When the reaction Ru(cymene)(chd·H)* + H2 → RuH(cymene)* + chd·H2 on methylated amorphous SiO2 (a model of SiOCH), with 2.8 Si-CH3 and 1.4 OH per nm², carrying the product of O-H* + Ru(cymene)(chd) → O-Ru(cymene)(chd·H)* (1.45 nm² cell, gas at 10 Pa) is calculated with transition-state theory on HSE06-D3(BJ)//r²SCAN+rVV10 (remark: not checked against measurements; a higher saddle may lie on the way; a lower path may exist; one patch of a glass that a learned potential made; the slab may have a lower form), the log10 of the net turnover frequency in s⁻¹ at 150 °C, neglecting competing reactions is -2.5, the log10 of the net turnover frequency in s⁻¹ at 250 °C, neglecting competing reactions is -1.3, the log10 of the net turnover frequency in s⁻¹ at 350 °C, neglecting competing reactions is -0.5 and the log10 of the net turnover frequency in s⁻¹ at 450 °C, neglecting competing reactions is 0.1. We ran transition-state theory on r²SCAN+rVV10 on the reaction MoCp2H2 → MoH(C5H5)2* + H* (MoCp2H2 = bis(cyclopentadienyl)dihydridomolybdenum) at a full inhibitor layer of aniline (bound by aniline → C6H6N* + ½ H2; 2.0 per nm²), less one molecule per cell, on bare W(110) surface (1.48 nm² cell, gas at 10 Pa) (remark: not checked against measurements; an unconfirmed saddle; assumes that the H is carried off; with estimated vibrations) and found that its log10 of the net turnover frequency in s⁻¹ at 150 °C, neglecting competing reactions is 4.2, its log10 of the net turnover frequency in s⁻¹ at 250 °C, neglecting competing reactions is 4.2 and its log10 of the net turnover frequency in s⁻¹ at 350 °C, neglecting competing reactions is 4.1. We ran transition-state theory on ωB97M-V//r²SCAN+rVV10 on the reaction CHO2* + H* → H2 + CO2* at a full inhibitor layer of HCOOH (bound by HCOOH + NH2* → CHO2* + NH3; 4.3 per nm²) on a-Si₃N₄ slab terminated by NH₂ (4.3 nm⁻²) and NH (4.3 nm⁻²) (1.16 nm² cell) (remark: r2SCAN+rVV10 missed its lab check on layers' densities and losses; its edge-sharing tetrahedra may be unusually reactive; one patch of a glass that a learned potential made; the loss may only thin the layer; the slab has a lower form) and found that its log10 of the net turnover frequency in s⁻¹ at 150 °C, neglecting competing reactions is -31.0, its log10 of the net turnover frequency in s⁻¹ at 250 °C, neglecting competing reactions is -22.5, its log10 of the net turnover frequency in s⁻¹ at 350 °C, neglecting competing reactions is -16.7 and its log10 of the net turnover frequency in s⁻¹ at 450 °C, neglecting competing reactions is -12.5. When the reaction Ru(tmm)(CO)3 → Ru(tmm)(CO)2* + CO* (Ru(tmm)(CO)3 = tricarbonyl(trimethylenemethane)ruthenium) at a full inhibitor layer of pivalic acid (bound by tBuCOOH → C5H9O2* + ½ H2; 3.8 per nm²), less one molecule per cell, on bare Ru(0001) surface (1.57 nm² cell, gas at 10 Pa) is calculated with transition-state theory on optB88-vdW//r²SCAN+rVV10 (remark: not checked against measurements; from a constrained structure, not a true saddle; the inhibitors move aside, over an unknown barrier; the rate leaves out the wait in a deeper state, so may be far too fast; the top may be a constrained point on the way into the layer; with estimated vibrations), the log10 of the net turnover frequency in s⁻¹ at 150 °C, neglecting competing reactions is -2.8, the log10 of the net turnover frequency in s⁻¹ at 250 °C, neglecting competing reactions is -2.6 and the log10 of the net turnover frequency in s⁻¹ at 350 °C, neglecting competing reactions is -2.4. We ran transition-state theory on HSE06-D3(BJ)//r²SCAN+rVV10 on the reaction O-H* + MoCl5 → O-MoCl4* + HCl at a full inhibitor layer of ethanol (bound by EtOH + OH* → C2H5O* + H2O; 5.4 per nm²), less one molecule per cell, on OH-terminated amorphous Al₂O₃ (7.2 OH nm⁻²) (1.11 nm² cell, gas at 10 Pa) (remark: not checked against measurements; from a constrained structure, not a true saddle; one patch of a glass that a learned potential made; the slab has a lower form; with estimated vibrations) and found that its log10 of the net turnover frequency in s⁻¹ at 250 °C, neglecting competing reactions is -11.4, its log10 of the net turnover frequency in s⁻¹ at 400 °C, neglecting competing reactions is -9.4 and its log10 of the net turnover frequency in s⁻¹ at 550 °C, neglecting competing reactions is -8.1.